First-principles data

crystal	case	method	remark	result
amorphous phase of In-Ga-Zn-O with 2:1:1 cation stoichiometry	O atom (of a hydroxyl; neighbours Ga at 1.89 Å (which has 4 O), Zn at 2.04 Å (5 O); H at 1.005 Å; 1.0 Å from the defect) at interstitial H (charge +1; as a hydroxyl; nearest metals Zn at 2.3 Å, Ga at 2.4 Å, Zn at 2.9 Å, Zn at 3.0 Å and In at 3.0 Å)	DFT-r2SCAN	such values missed their lab check; a learned potential made the glass; the structure isn't a minimum in HSE06; the sign means little, as η is near 1	¹⁷O NMR quadrupolar coupling parameter C_Q -4.20 MHz; quadrupolar asymmetry 0.92
surface reaction cyclo[CH(SiH3)CHCHCHCH]* → (C5H5)* + SiH3* over the Co/Si-terminated (110) plane of CoSi2	-	RPBE//rev-vdW-DF2	not checked against measurements	reaction energy at infinite separation of the adsorbed species -0.53 eV
interstitial H in a-InGaZnO4 cooled at a rate of 270 K ps⁻¹	mean over O sites bonded to 2 In + 1 Ga + 1 Zn	DFT-r2SCAN	a learned potential made the glass; not checked against measurements	ΔE_site relative to the average oxygen site (charge +1) 0.13 eV
M-phase (P21/c) HfO2 (101) film with 12 layers of metal ions and vacuum on both sides	bare	r2SCAN+rVV10	not checked against measurements	average cation Bader charge in cation layer 1 from the surface (averaged over both surfaces) 2.55 e; average cation Bader charge in cation layer 2 from the surface (averaged over both surfaces) 2.64 e; average cation Bader charge in cation layer 3 from the surface (averaged over both surfaces) 2.65 e; average cation Bader charge in cation layer 4 from the surface (averaged over both surfaces) 2.65 e; average cation Bader charge in cation layer 5 from the surface (averaged over both surfaces) 2.65 e; average cation Bader charge in cation layer 6 from the surface (averaged over both surfaces) 2.65 e